hydroxylated monoclinic HfO2(-111), with 2.3 terminal OH and 2.3 bridging OH per nm², Hf atom (in C3H8HfN; bonded to N, and to 3 O of the surface) of the adsorbed product of the step O-H* + (O)2Hf(NEtMe)2* → (O)3Hf(NEtMe)* + HNEtMe (earlier: Hf(NEtMe)4 binds at O-H and loses NEtMe as HNEtMe, then the grafted group loses NEtMe as HNEtMe to another O-H), coverage 0.76 per nm² by r2SCAN on r2SCAN+rVV10 geometries (remark: the product may have lower forms) -> Bader atomic charge q(Hf) in the electronic ground state 2.42 e, Bader charge of Hf with the core hole (hole charge included) 2.51 e, Bader electron gain ΔN of the adsorbate in response to core ionization (overestimates the transferred charge) 0.58